Computed values

formula & case & method & remark & result \\
\hline
amorphous BN (sp²-bonded) containing one interstitial In atom & charge +3, Fermi level at mid-gap, mean over cells' lowest sites & PBEsol on r2SCAN geometries & not checked against measurements; the glass is a bond-switching model; the glass settled further in some cells; charge or spin leaves the guest in some cells; an electronic state is unsure & E_sol (ref. bulk In) 4.13 eV; solution energy relative to an isolated In atom 1.40 eV \\
ZrO2 in the tetragonal P42/nmc phase with 6.25% gallium and 6.25% tantalum substitution on the cation sublattice & stress-free, one quasi-random Zr28Ga2Ta2O64 cell & HSE06 & the same calculation in r2SCAN+rVV10 missed its lab check; the tetragonal cell is distorted, and is tetragonal only on average; the cell is held, and may deform if free & mean static dielectric constant at fixed strain 52.6; lowest eigenvalue of the clamped static dielectric tensor 17.9; middle eigenvalue of the static dielectric tensor at fixed strain 49.1; largest eigenvalue of the static dielectric tensor at fixed strain 90.8 \\